Simulation summary

With HSE, we obtain for a freestanding sheet of titanium dichloride an ionization potential (IP) of 4.52 eV.